Computed values

Calculations on an O atom (bonded to 2 In and 2 Zn; 3.35 Å from the defect) at an O vacancy holding one H (charge +1; as H on metal; the missing O was bonded to 3 In and 1 Ga; nearest metals Ga at 1.9 Å, In at 2.2 Å, In at 2.4 Å, In at 2.6 Å and Zn at 3.3 Å) in a-InGaZnO₄ at a low density of 5.53 g/cm³ with HSE06 on r²SCAN geometries (remark: such values missed their lab check; a learned potential made the glass; includes a lasting rearrangement of the glass) yield a nuclear quadrupole coupling constant C_Q of ¹⁷O of -2.90 MHz.